Calculated properties

* Pd2La8Se2SO3 (space group C2/m): DFT-PBEsol formation enthalpy -1.9 eV per atom
* Cu2Zn3HgB2Se8 (space group C2): DFT-PBEsol formation enthalpy -0.3 eV per atom
* Rb3HCl2 (space group P-3m1): DFT-HSE06 formation enthalpy -1.4 eV per atom
* VH4O2Cl2 (space group C2/m): DFT-PBEsol (remark: not the ground state) formation enthalpy -1.1 eV per atom
* Zn6IrBa2 (space group P-3m1): DFT-PBEsol formation enthalpy -0.1 eV per atom
* Ag3Rh2Mg4 (space group P-3m1): OFR2 formation enthalpy -0.3 eV per atom
* Ni3W (space group P63/mmc): DFT-r2SCAN formation enthalpy 0.0 eV per atom
* ordered AgFeRh4Al0.5Ga1.5 (space group I4/mmm): PET-OMat-S (machine-learned potential) formation enthalpy -0.4 eV per atom
* AlIn5N3As3 (space group P31m): SCAN (remark: doubtful: it includes the strain energy of another functional's geometry) formation enthalpy -0.1 eV per atom
* Ti2Cu3Si (space group P63/mmc): DFT-HSE06 (remark: doubtful: it includes the strain energy of another functional's geometry) formation enthalpy -0.3 eV per atom
* V2Ga2O7 (space group C2/m): DFT-r2SCAN formation enthalpy -2.3 eV per atom
* Al4Ga2AuLa (space group P4/mmm): r²SCAN-L (remark: doubtful: it includes the strain energy of another functional's geometry) formation enthalpy -0.5 eV per atom